First-principles data

According to r2SCAN meta-GGA, a ZnFe3Ti2(10-12) slab (P-3m1) has a specific surface energy of 2.01 J m-2. At the r2SCAN meta-GGA level, a TaSrF7(1 0 -1) slab (P2_1/m) shows a specific surface energy of 0.36 J m-2.